Calculated properties

monoclinic NaOH, point defect Va_O^0, supercell of 24 atoms by PBEsol0 -> computed widest gap near the Fermi level 5.507 eV, computed gap between filled and empty levels 5.507 eV
In3Cu2Ti3 (P-62m, No. 189) by PET-OMat-S (machine-learned potential) -> volume 17.6 Å³/atom
LaKGeS4 (P2_1, No. 4), point defect Ge_S^0 (site 4 of 4), supercell of 28 atoms by PBEsol -> computed widest gap near the Fermi level 0.850 eV, computed gap between filled and empty levels 0.413 eV [measured: undoped LaKGeS4 (monoclinic, P21): band gap 3.4 eV]
Sr4O3F2 (C2/m), (010) surface, 5.4 Å film by HSEsol -> computed smallest direct gap 2.570 eV